DFT results

compound, symmetry, method, result
scandium tungsten boride (Sc₂WB₆), No. 55, DFT (r2SCAN), mass density 6.39 g cm⁻³; E_compound − E_competing phases 113 meV atom⁻¹; E_coh 6.63 eV per atom; total DOS at the Fermi energy 0.08 per eV per atom
intermetallic Zn₂GaAl₂, No. 139, vdW-DF-cx, mass density 5.36 g cm⁻³; E_compound − E_competing phases 24 meV atom⁻¹; total DOS at the Fermi energy 0.33 per eV per atom